DFT (r2SCAN) run on amorphous InZnO_x (In/Zn = 1/5), O atom (bonded to 1 In and 4 Zn; 4.00 Å from the defect) at interstitial H (charge -1; as H on metal; nearest metals In at 1.8 Å, Zn at 1.8 Å, Zn at 2.8 Å, Zn at 2.9 Å and Zn at 3.0 Å) (remark: not checked against measurements; a learned potential made the glass; usually not the lowest form at this charge; without the cell's charged background, about 0.2 eV higher per unit of positive charge; with the core hole its sign may differ) finished: initial-state O 1s core-level shift (CLS) from the mean O binding energy in the defect-free film = 0.05 eV, initial-state contribution to the O 1s binding energy shift, referenced to the same atom with no defect present = -0.01 eV
DFT (r2SCAN) run on amorphous InZnO_x (In/Zn = 1/2), O atom (bonded to 1 In and 3 Zn; 3.38 Å from the defect) at interstitial H (charge +1; as a hydroxyl; nearest metals Zn at 2.3 Å, Zn at 2.4 Å, Zn at 2.5 Å, In at 2.6 Å and Zn at 2.7 Å) (remark: not checked against measurements; a learned potential made the glass; includes a lasting rearrangement of the glass; without the cell's charged background, about 0.2 eV higher per unit of positive charge; with the core hole its sign may differ) finished: initial-state O 1s core-level shift (CLS) from the mean O binding energy in the defect-free film = -0.11 eV, initial-state contribution to the O 1s binding energy shift, referenced to the same atom with no defect present = -0.14 eV